MnCo4Ge6 (space group I-42m), (310) surface plane | r²SCAN | γ_surf 1.36 J/m^2
Ba2Ag2HfSe5 (space group C2/m), (100) surface | r2SCAN+rVV10 | γ_surf 0.61 J/m^2
Sr8Bi4O17 (space group Cm), (11-1) surface plane | r²SCAN (remark: perhaps lowered by a distortion) | γ_surf 0.71 J/m^2
L12 Fe3Ge, (221) surface plane | r²SCAN | γ_surf 1.97 J/m^2
SrLaMgRuO6 (space group Pc), (11-2) surface plane | r²SCAN (remark: may be polar) | γ_surf 1.52 J/m^2
SrCaSi (space group Pnma), (101) surface plane | r²SCAN | γ_surf 0.75 J/m^2
Sc6IrO12 (space group R-3), (21-31) surface plane | r²SCAN | γ_surf 1.20 J/m^2
NaAgCdS2 (space group P2/m), (100) surface plane | r2SCAN+rVV10 | γ_surf 0.50 J/m^2
K2Ag2SnSe4 (space group P2/c), (100) surface plane | r2SCAN+rVV10 (remark: may be polar) | γ_surf 0.80 J/m^2
Zr5Bi (space group Cmmm), (131) surface plane | r²SCAN | γ_surf 1.32 J/m^2
SrMg2Ga2N4 (space group C2/m), (100) surface plane | r²SCAN | γ_surf 1.17 J/m^2
Fe8Co2Ga (space group C2/m), (40-1) surface plane | r²SCAN | γ_surf 2.46 J/m^2